First-principles data

[r²SCAN+U] Na2UO2(BO3) (Cmcm), (100) surface, ending in Na (out of NaO) over O (out of NaO) and UO3B, from the bulk band edges: electron affinity χ = 0.0 eV
[hybrid DFT (HSE06)] 15R-ZnS, (11-20) face, outermost layer ZnS, subsurface ZnS, from the bulk band edges: electron affinity χ = 3.3 eV [experiment: ZnS (phase not stated): electron affinity = 3.9 eV (300 K)]
[hybrid DFT (HSE06)] GdBi2O4I (P4/mmm), (102) face, outermost layer O, subsurface O and GdBi2I, from the bulk band edges: electron affinity χ = 4.0 eV
[hybrid DFT (HSE06)] SrCoF5 (C2/c), (110) face, outermost layer F, subsurface F and F, from the bulk band edges: electron affinity χ = 7.3 eV
[hybrid DFT (HSE06)] alpha-Zn3(PO4)2 (C2/c), (001) surface, ending in ZnO over O, from the bulk band edges: electron affinity χ = 3.8 eV
[hybrid DFT (HSE06)] Ba2SrAs4 (Fdd2), (101) surface, ending in 2 As over Sr, from the bulk band edges: electron affinity χ = 3.0 eV
[hybrid DFT (HSE06)] RbH2PO2 (Pnma), (100) face, outermost layer H, subsurface RbPO2, from the bulk band edges: electron affinity χ = 0.0 eV
[hybrid DFT (HSE06)] RbNaS (P4/nmm), (101) face, outermost layer Rb, subsurface Na, from the bulk band edges: electron affinity χ = 0.0 eV
[hybrid DFT (HSE06)] SrNi2(PO4)2·2H2O (C2/m), (20-1) face, outermost layer a half-occupied layer of SrNi2, subsurface 2 O, from the bulk band edges: electron affinity χ = 1.0 eV
[r²SCAN+rVV10] Ag3VSe2S2 (Cmm2), (201) surface, ending in 2 S over V, from the bulk band edges: electron affinity χ = 5.1 eV
[hybrid DFT (HSE06)] zinc blende GeSi, (111) face, outermost layer Si, subsurface Ge, from the bulk band edges: electron affinity χ = 4.1 eV
[DFT (r2SCAN)] Ca3MoO6 (R-3), (11-20) face, outermost layer CaO (out of CaO2), subsurface 2 O, Ca, 2 O, 2 Mo, 2 O, Ca, 2 O, CaO2 and 2 Ca, from the bulk band edges: electron affinity χ = 2.8 eV